With PBEsol + transition-state theory with r2SCAN vibrations, we obtain for ZrSi2 in Cmcm (0.2 at.% excess Si) (remark: the same calculation in r2SCAN missed its lab check on diffusion in compounds; a lower path may exist) a local Arrhenius slope at 300 °C, as an activation energy, of the net-transport (not tracer) diffusivity of Zr in the a direction of 3.15 eV, a base-10 logarithm of the net-transport diffusion coefficient of zirconium along [100], as distinct from its tracer value, in cm²/s at 100 °C of -48.8, a base-10 logarithm of the net-transport diffusion coefficient of zirconium along [100], as distinct from its tracer value, in cm²/s at 300 °C of -33.9 and a base-10 logarithm of the net-transport diffusion coefficient of zirconium along [100], as distinct from its tracer value, in cm²/s at 400 °C of -29.8.
With HSE06//r2SCAN+rVV10, we obtain for the removal of one surface atom as H2O(g) on rearranged form of amorphous SiO2 with F, after adsorbing 4.1 HF per nm² (1.45 nm² cell) (remark: not checked against measurements; a rebuilt layer, which a real surface needn't reach; an upper bound; one patch of a glass that a learned potential made) a ΔE_removal at the most favorable site found, with any ligands drawn from the surface of 0.52 eV.
With transition-state theory on HSE06-D3(BJ) on r2SCAN+rVV10 geometries, we obtain for one molecule of H2S on a suspended single-layer h-BN nanosheet with a V_6 pore (one hexagon removed) whose 6 edge atoms are each decorated with one H (remark: not checked against measurements; rough, by a factor of ten or more; no tunnelling) a log10(rate/s⁻¹) for single-pore barrier crossing from the gas (p = 1 bar, T = 25 °C) of -33.6 and a log10(rate/s⁻¹) for single-pore barrier crossing from the gas (p = 1 bar, T = 400 °C) of -12.4.
With rev-vdW-DF2, we obtain for dissociation of adsorbed CH3CHCH2 into CH3CHCH* and H* on Si-terminated TaSi2(10-12) (remark: not checked against measurements) a ΔE_rxn (species adsorbed separately) of -0.15 eV.
With PBEsol on r2SCAN+rVV10 geometries, we obtain for substitutional Sc on the Al site with a paired N vacancy at the 180° domain boundary on the (11-20) plane in wurtzite AlN (IDB in the armchair configuration, complex in the +1 charge state occupying (0.333, 0.667, 0) and (-0.333, 0.333, 0) of the nonpolar parent structure, one every 107 Å² of wall) (remark: not checked against measurements; uncorrected for its images' field, which can attract the wall) a defect-to-DW binding energy (positive means attraction) of 0.297 eV and an absolute value of the defect energy difference between the two domains of 0.000 eV.
With r2SCAN on r2SCAN+rVV10 geometries, we obtain for one Kr atom in a-Si3N4 (at the migration bottleneck of one glass model, inside a ring with 7 Si and 7 N members, centred 1.59 Å from the nearest atom before gas insertion, tightest contact 2.48 Å from guest Kr to host N) (remark: not checked against measurements; a learned potential made the glass; bonds of the glass change) an activation energy of permeability (peak of the lowest-barrier path across the glass, gas-phase reference) of 10.02 eV and an E_a for diffusion (highest transition state on the easiest route through the glass vs. the most stable site) of 7.76 eV.
Calculations on t-phase ZrO2 (P42/nmc) with 3.12% Be (cation-site basis) and 1.56% compensating O vacancies (O-site basis) (fully relaxed, single Zr31BeO63 SQS) with PBEsol (remark: not checked against measurements) yield a calculated E_gap (counting any defect levels) of 3.9 eV.
With HSE06, we obtain for a Si atom (bonded to 4 O at 1.60 to 1.63 Å; 4.9 Å into the amorphous SiO2 from the interface) in a stack of amorphous SiO2 capped with amorphous La2O3 (remark: one small model of the interface) a q_Si (IAO, ground state) of 1.85 e.
With r2SCAN+rVV10, we obtain for wurtzite GaN with Ge on 18.8% of the cation sites and compensating vacancies on 6.25% of the cation sites (stress-free, one quasi-random Ga36Ge9N48 cell, uniform polarization reversal through the layered hexagonal structure) (remark: not checked against measurements) a ferroelectric switching barrier of 397.2 meV per formula unit, an energy difference between the reversed and initial states at fixed dopant positions of 7.9 meV per formula unit and a switched charge density along c divided by two (P_s) of 135.6 μC cm⁻².
With r2SCAN, we obtain for a Ga atom (bonded to 4 O at 1.82 to 1.87 Å) (the higher in coupling of 2 such) in a-InGaZnO4 (low density, 5.24 g/cc) (defect-free, melt-quenched sample 8) (remark: such values missed their lab check; a learned potential made the glass) a nuclear quadrupole coupling constant C_Q of ⁷¹Ga of 7.2 MHz and an EFG asymmetry parameter η of 0.23.
With ωB97M(2)//PBE0-D3(BJ), we obtain for the gas-phase reaction Si(NHMe)(OMe)3 → SiH(OMe)3 + HN=CH2 (remark: not checked against measurements) a H_TS − H_reactants at 298 K, single step of 331.0 kJ/mol.
With ωB97M-V/SMD//B3LYP-D4, we obtain for the first intermediate in the aqueous cleavage of the Si-N bond of Si(NHSiH3)(OH)2-NHSiH3 (a cluster model of silicon nitride) by HF (3 further explicit waters, etchant at 1 mol/L, associative path; at this point: adduct) a Wiberg bond index (WBI) for the Si-N bond to the departing group of 0.77, an intrinsic atomic orbital (IAO) charge on the Si center of 1.85 e, an IAO charge on the leaving N of -1.19 e and a new-bond Si–F Wiberg index of 0.49.
Calculations on a surface O atom (bonded to H and Al, and to Ti of the adsorbate; donating 2 H bonds to O; 0.2 Å above the adsorbate-free surface's top heavy atom) beside intact adsorbed TiF4 on hydroxylated alpha-phase Al2O3 (0001) with 15.3 × 10¹⁴ bridging OH groups per cm² (surface concentration Γ = 0.73 nm⁻²) with HSE06 ΔSCF on r2SCAN+rVV10 geometries (remark: its lab check passed, but had no case like this) yield an O 1s core ionization energy (relative to the vacuum level of the surface with no adsorbate, calibrated using one experimental peak) of 536.59 eV and a ΔE_B(O 1s) relative to the substrate line of 2.43 eV.
With ωB97M-V/C-PCM//B3LYP-D4, we obtain for the aqueous cleavage of the Al-O bond of Al(OH)2(H2O)-OAl(OH)2(H2O) (a cluster model of Al2O3) by Cl⁻ (3 further explicit waters, etchant at 1 mol/L, a path on which the metal first binds the new group) (remark: this method missed its lab check; the metal has fewer neighbors than in many solids, so may react far more easily than its film; the metal may hold too few waters; ωB97M-V's barriers on metals are below measured ones; forms with a further bridge, which can be much lower, were left out) an overall free-energy barrier ΔG‡ (25 °C, largest climb from the reactants or any earlier minimum) of 37.4 kJ/mol and a log10 of the Eyring rate constant per bond (s⁻¹) at 25 °C and 1 M etchant of 6.2.
Calculations on a neutral C vacancy in TaC in Fm-3m with RPBE on r2SCAN geometries (remark: not checked against measurements) yield an E_form vs. diamond of 0.42 eV.
With HSE06 ΔSCF, we obtain for a Si atom (bonded to 4 Si at 2.35 to 2.36 Å; 8.6 Å into the Si from the interface) in a stack of HfSiO4 on (001) silicon (remark: atoms' shifts narrowly missed their lab check; one small model of the interface; the frozen core made Si's shifts 12% too large in test molecules) a Si 2p core-level shift with respect to the mean binding energy in the silicon interior of -0.01 eV.
Calculations on the appearance of Mo⁺ from gas-phase MoS under electron impact (co-products: S + 2 e⁻) with PBE0-D3(BJ)//ωB97X-D3(BJ) (remark: not checked against measurements) yield a thermochemical threshold at 0 K of 10.87 eV.
With a collision-limit estimate on CCSD(T)//PBE0-D3(BJ), we obtain for the gas-phase reaction SiMe3(OPh) → SiMe3 + OPh (remark: not checked against measurements) an upper-bound log10 k(p→∞) at 200 °C, with k in s⁻¹ of -27.4, an upper-bound log10 k(p→∞) at 300 °C, with k in s⁻¹ of -19.2 and an upper-bound log10 k(p→∞) at 400 °C, with k in s⁻¹ of -13.4.
With r2SCAN, we obtain for substitutional Re on the Zr site (ReZr) in m-zirconia (spin-polarized, total moment 1 μB at charge state +2 and 2 μB at charge state +1) (remark: the host also self-traps holes; such energies were too low in their lab check) a vertical transition energy for radiative hole capture, initial charge state +1 of 0.61 eV and a vertical valence-band-to-defect transition energy, initial charge +2 of 2.36 eV.
With harmonic transition-state theory on r2SCAN+rVV10//rev-vdW-DF2, we obtain for the reaction of adsorbed Mo(CH2CHCH2) with adsorbed O to give adsorbed Mo and adsorbed CH2CH(CH2)O on the (321) surface of molybdenum (remark: the same calculation in rev-vdW-DF2 missed its lab check on barriers; the saddle is only one stage's, and another may be higher; DFT didn't follow the whole path) a log10 of the forward reaction rate per site in s⁻¹ at unit coverages and 200 °C of -17.1, a log10 of the forward reaction rate per site in s⁻¹ at unit coverages and 300 °C of -11.8, a log10 of the forward reaction rate per site in s⁻¹ at unit coverages and 400 °C of -8.1 and a lg(k_rev/s⁻¹) at 300 °C, site-normalised, unit coverages of 3.8.
With r2SCAN, we obtain for a Si vacancy with added 4 H near the interface of SiO2 on the polar faces of 4H-SiC (3.2 Å into the 4H-SiC from interface 1, the Si face, (0001), of 4H-SiC against SiO2) (remark: one site in one model; shallow levels aren't counted) a stable charge state q for all Fermi levels in the 4H-SiC gap of 0.00 e.
With r2SCAN, we obtain for off-center B on the Nb site in niobium disilicide in P6222 a defect relaxation volume (243-site supercell) of -3.4 Å^3, a separation between the defect atom and its nearest Si neighbour of 1.98 Å, a displacement of the B defect atom from its site center of 1.22 Å and a Q_Bader(B), defect atom of -1.06 e.
Calculations on the etch step (*Ge)(*Si)SiCl2 → the surface without it + SiCl2(g) (SiCl2 leaving; once the site has reacted with 1 Cl2) on Si0.5Ge0.5(100)-(2×1), with one Cl on each dimer atom (1.22 nm² cell) with RPBE//r2SCAN+rVV10 (remark: r2SCAN+rVV10 missed its lab check on desorption; includes the strain of a crowded layer; one random arrangement of the alloy) yield an overall reaction energy to the desorbed products of 0.08 eV and a desorption energy of the product molecule of -0.21 eV.
Calculations on La-doped layered hexagonal Ga0.75Sc0.25N (8.33% of cation sites, layers held flat) (fully relaxed, single Ga32Sc12La4N48 SQS) with r2SCAN+rVV10 (remark: the same calculation in HSE06 missed its lab check) yield a calculated E_gap (counting any defect levels) of 1.7 eV.
With transition-state theory on r2SCAN+rVV10, we obtain for tricarbonyl(trimethylenemethane)ruthenium adsorbed on a full inhibitor layer of acetylacetone (enol) (bound by Hacac + OH* → C5H7O2* + H2O; 3.3 per nm²), less one molecule per cell, on amorphous HfO2 surface bearing 6.7 OH groups per nm² (cell footprint 1.19 nm²) (remark: not checked against measurements; one patch of a glass that a learned potential made; with estimated vibrations) a log10 of the first-order rate constant for molecular desorption in s⁻¹ at 150 °C of 12.7.
Calculations on a Zr atom (bonded to 4 Cl, and to 2 O of the surface) of intact adsorbed ZrCl4 on (OH + H)/Si(100)-(2×1) (one pair per dimer, all OH on one side of the row) (surface concentration Γ = 0.85 nm⁻²) with HSE06 ΔSCF on r2SCAN+rVV10 geometries (remark: its lab check passed, but had no case like this; its calibration, in a metal, may not carry over; less sure, as electrons probably drifted into a level that the hole pulls down; less sure for a transition metal in a compound) yield a Zr 3d5/2 core ionization energy (relative to the vacuum level of the surface with no adsorbate, calibrated using one experimental peak) of 186.72 eV.
Calculations on the gas-phase dissociation GeMe3(O2CH)⁻ (in loosely held pieces) → GeMe3⁻ + O2CH with ωB97M-V//ωB97X-D3(BJ) (remark: not checked against measurements; the ion is at best metastable) yield a reaction energy for dissociation at 0 K of 2.80 eV.
Calculations on a pseudomorphic Re film on Pt(100) with r2SCAN+rVV10 yield a pseudomorphic biaxial strain against an fcc (100) layer at unchanged atomic volume (positive if stretched) of 1.2 %.
Calculations on F on O's site next to a vacancy of O in HfSiO4 in I41/amd (charge +1, C1 symmetry) with HSE06 at r2SCAN's lattice yield a bond length r(F–Si) in the defect centre of 1.786 Å.
Calculations on the reaction Si-N + H2 → Si-H + H-N of one molecule with one Si-N bond in hydrogenated amorphous silicon nitride (SiN:H) with 20% H (modelled as Si44N62H26) (lowest found in a search over such bonds) with rev-vdW-DF2 on r2SCAN+rVV10 geometries (remark: the same calculation in r2SCAN+rVV10 missed its lab check on reaction energies; the glass is a bond-switching model) yield an energy change on reaction, starting from the free gas and the gas-free glass (negative when favoured) of -0.53 eV.
With PBE0-D3(BJ), we obtain for the gas-phase reaction GeMe3(NC4H8) → GeMe3 + NC4H8 (NC4H8: pyrrolidino) a d(Ge-N) to the leaving ligand in the reactant of 1.848 Å, a summed Wiberg-Mayer bond order to the departing ligand of 0.83, a relaxed bond force constant k_relaxed for the bond that dissociates of 309 N/m, a sum of Bader atomic charges over the leaving ligand in the reactant of -0.56 e and an electronic dissociation energy to frozen fragments of 327 kJ/mol.
Calculations on the etch step *Ga + *NH2 + HF(g) → *Ga-F + NH3(g) (HF turning NH2 into NH3; once the site has reacted with 2 HF) on bare GaN(10-10) (0.99 nm² cell) with r2SCAN+rVV10 (remark: not checked against measurements) yield an E_ads = E(surface + reactant) − E(surface) − E(reactant) of -1.02 eV, a ΔE_rxn with reactants and products at infinite separation of 1.86 eV, an E(separated products) − E(separated reactants) at the best site found of -0.01 eV and a reaction energy before product desorption (relative to isolated reactants) of -0.14 eV.